Simulation summary

In3P2As (space group P3m1), (11-20) surface, 4.3 Å film by GGA-PBE -> ionization potential 5.30 eV
orthorhombic Bi2Se3 (space group Pnma, no. 62), (100) surface plane, t_film = 17.5 Å by r²SCAN -> ionization potential 5.58 eV
theta-Al2O3 (space group C2/m), (001) surface, 22.0 Å film by HSE06@PBE -> ionization potential 7.91 eV
monoclinic Hf2 S6 Ti1 (space group C2/m, no. 12), two-dimensional (2D) nanosheet, 2 layers thick by optB86b-vdW -> ionization potential 6.25 eV
monoclinic Hf1 Se8 Ti1 Zr2 (space group P2/m, no. 10), two-dimensional (2D) nanosheet, 2 layers thick by r²SCAN+D3(BJ) -> ionization potential 5.76 eV
Li2GaAlO4 (space group C2/m), (010) surface, 7.1 Å film by HSE06@PBE -> ionization potential 7.11 eV
elpasolite Cs2NaInCl6, (110) surface plane, t_film = 14.8 Å by GGA-PBEsol -> ionization potential 6.85 eV
tetragonal Al2 As3 In1 (space group I-4m2, no. 119), (100) surface plane, t_film = 8.2 Å by HSE06@PBE -> ionization potential 5.52 eV